## rhombohedral CaPtAl2(11-20) surface (space group R3m), 6.5 Å thick
HSE06 results
electron work function: 3.59 eV